crystal & symmetry & case & functional & remark & result \\
\hline
Sc$_{7}$P$_{3}$ & P6$_{3}$mc, #186 & neutral vacancy on the Sc sublattice (VSc) (site 1 of 3), Sc-rich limit, 40-atom supercell & WC & doubtful: it includes the strain energy of another functional's geometry & E$_{f}$ 2.85 eV \\
Ta$_{3}$W & P4/mmm, #123 & substitutional Ti impurity at the W site (TiW), 1/8 substitution & PET-OMat-S (machine-learned potential) & - & ΔE$_{sub}$ 0.20 eV \\